Simulation summary

At the HSE06//r²SCAN+rVV10 level, the initially bare amorphous HfO2 surface at an adsorbed HBr coverage of 5.0 nm⁻² (A = 1.20 nm² per surface cell) (remark: a rebuilt layer, which a real surface needn't reach; one patch of a glass that a learned potential made) shows a highest occupied level of the slab's upper half (relative to vacuum) of -7.69 eV and a lowest unoccupied level of the slab's upper half (relative to vacuum) of -3.02 eV.